Calculated properties

gaseous FeO(OH), name: hydroxooxoiron; ωB97X-D3(BJ) (remark: a ground state's spin is unsure); Hirshfeld atomic charge of Fe 0.69 e; Hirshfeld partial charge on the terminal oxygen bound to the central iron -0.41 e; Hirshfeld charge on the hydroxyl group -0.28 e; net Hirshfeld spin population at the Fe site 4.08; net Hirshfeld spin population at the lone O ligand of the central Fe 0.78; integrated spin density on the OH ligand (Hirshfeld partitioning) 0.14
gaseous Fe(C4H6)⁺, quartet, cation of: (butadiene)iron; ωB97X-D3(BJ); Hirshfeld atomic charge of Fe 0.60 e; Hirshfeld charge on the butadiene ligand 0.40 e; net Hirshfeld spin population at the Fe site 3.01; Hirshfeld spin population on the butadiene ligand -0.01
gaseous Fe(CO)2(NO)⁺, triplet, cation of: dicarbonyl(nitrosyl)iron; ωB97X-D3(BJ); Hirshfeld atomic charge of Fe 0.43 e; stockholder (Hirshfeld) charge on each carbon monoxide ligand 0.24 e; Hirshfeld charge on the nitrosyl ligand 0.10 e; net Hirshfeld spin population at the Fe site 2.91; Hirshfeld spin density on each carbonyl ligand 0.03; Hirshfeld spin population on the nitrosyl ligand -0.98
gaseous Fe(allyl)2⁻, quartet, anion of: bis(allyl)iron; ωB97X-D3(BJ) (remark: a ground state's spin is unsure); Hirshfeld atomic charge of Fe 0.10 e; Hirshfeld charge on each allyl ligand -0.55 e; net Hirshfeld spin population at the Fe site 2.85; lowest Hirshfeld spin population on one allyl ligand 0.07; highest Hirshfeld spin population on one allyl ligand 0.08
gaseous Fe(NO)2⁺, doublet, cation of: dinitrosyliron; ωB97X-D3(BJ); Hirshfeld atomic charge of Fe 0.66 e; Hirshfeld charge on each nitrosyl ligand 0.17 e; net Hirshfeld spin population at the Fe site 2.88; Hirshfeld spin population on each nitrosyl ligand -0.94
gaseous FeH(CO)4, name: tetracarbonylhydridoiron; ωB97X-D3(BJ); Hirshfeld atomic charge of Fe -0.03 e; Hirshfeld atomic charge of H -0.04 e; algebraically smallest Hirshfeld charge of an individual carbon monoxide ligand 0.01 e; max. signed Hirshfeld charge on one CO ligand 0.02 e; net Hirshfeld spin population at the Fe site 0.83; net Hirshfeld spin population at the H site -0.01
gaseous Fe(CO)4⁻, doublet, anion of: tetracarbonyliron; ωB97X-D3(BJ); Hirshfeld atomic charge of Fe -0.16 e; algebraically smallest Hirshfeld charge of an individual carbon monoxide ligand -0.22 e; max. signed Hirshfeld charge on one CO ligand -0.18 e; net Hirshfeld spin population at the Fe site 0.82; lowest Hirshfeld spin population among the carbonyl ligands -0.01; maximum Hirshfeld spin on an individual carbonyl ligand 0.06
gaseous FeBr(CO)3⁻, triplet, anion of: bromotricarbonyliron; ωB97X-D3(BJ); Hirshfeld atomic charge of Fe -0.08 e; Hirshfeld atomic charge of Br -0.44 e; stockholder (Hirshfeld) charge on each carbon monoxide ligand -0.16 e; net Hirshfeld spin population at the Fe site 1.99; net Hirshfeld spin population at the Br site 0.12; Hirshfeld spin density on each carbonyl ligand -0.04
gaseous FeS2, name: iron disulfide; ωB97X-D3(BJ) (remark: a ground state's spin is unsure); Hirshfeld atomic charge of Fe 0.38 e; per-atom S Hirshfeld charge -0.19 e; net Hirshfeld spin population at the Fe site 3.47; Hirshfeld spin on each S -0.73
gaseous FeF(CO)⁺, quintet, cation of: carbonylfluoroiron; ωB97X-D3(BJ); Hirshfeld atomic charge of Fe 0.87 e; Hirshfeld atomic charge of F -0.21 e; total Hirshfeld charge of the carbon monoxide ligand 0.34 e; net Hirshfeld spin population at the Fe site 3.72; net Hirshfeld spin population at the F site 0.23; Hirshfeld spin population on the carbonyl ligand 0.05
gaseous Fe(CO)3(N2), name: tricarbonyl(dinitrogen)iron; ωB97X-D3(BJ); Hirshfeld atomic charge of Fe 0.02 e; algebraically smallest Hirshfeld charge of an individual carbon monoxide ligand -0.05 e; max. signed Hirshfeld charge on one CO ligand -0.03 e; Hirshfeld charge on the dinitrogen ligand 0.11 e; net Hirshfeld spin population at the Fe site 1.81; lowest Hirshfeld spin population among the carbonyl ligands 0.00
gaseous FeO2⁺, quartet, rearranged, cation of: iron dioxide; ωB97X-D3(BJ) (remark: lacks the spin-orbit correction); Hirshfeld atomic charge of Fe 1.01 e; per-atom O Hirshfeld charge -0.01 e; net Hirshfeld spin population at the Fe site 3.56; Hirshfeld spin on each O -0.28